{"formula": "Li11N4", "sg": "P-6m2", "xc": "r²SCAN", "magnetic moment [Bohr magnetons per atom]": 0.07}
{"formula": "NaCuSe", "sg": "P63/mmc", "xc": "r²SCAN", "magnetic moment [Bohr magnetons per atom]": 0.00}
{"formula": "Si2SeS3", "sg": "P21", "xc": "r²SCANh", "magnetic moment [Bohr magnetons per atom]": 0.00}
{"formula": "WTeO5", "sg": "P21", "xc": "r²SCAN", "magnetic moment [Bohr magnetons per atom]": 0.00}
{"formula": "Cs2WO2F4", "sg": "C2/m", "xc": "r²SCANh", "magnetic moment [Bohr magnetons per atom]": 0.00}
{"formula": "ThO(CN2)", "sg": "P21/m", "xc": "r²SCAN", "magnetic moment [Bohr magnetons per atom]": 0.00}
{"formula": "CsRu(AsO4)2", "sg": "C2/m", "xc": "r²SCAN", "magnetic moment [Bohr magnetons per atom]": 0.00}
{"formula": "Mo6IrSi", "sg": "Pm-3", "xc": "PBE", "magnetic moment [Bohr magnetons per atom]": 0.00}
{"formula": "UO2", "sg": "Fm-3m", "xc": "HSE06", "magnetic moment [Bohr magnetons per atom]": 0.00}
{"formula": "Li3SCl", "sg": "Pmc21", "xc": "r²SCAN", "magnetic moment [Bohr magnetons per atom]": 0.00}
{"formula": "Cs2CrI4", "sg": "Cmce", "xc": "r²SCAN+rVV10", "remark": "the magnetic order is undecided", "magnetic moment [Bohr magnetons per atom]": 0.57}
{"formula": "CsUSbO6", "sg": "Imma", "xc": "r²SCAN", "magnetic moment [Bohr magnetons per atom]": 0.00}
{"formula": "SrSiP2", "sg": "I-42d", "xc": "r²SCANh", "magnetic moment [Bohr magnetons per atom]": 0.00}
{"formula": "Si4H", "sg": "P2/m", "xc": "PBE", "magnetic moment [Bohr magnetons per atom]": 0.00}
{"formula": "Pd5PtBi4", "sg": "Pmm2", "xc": "r²SCAN", "magnetic moment [Bohr magnetons per atom]": 0.00}
{"formula": "ScIr2Sb", "sg": "I4/mmm", "xc": "r²SCAN", "magnetic moment [Bohr magnetons per atom]": 0.00}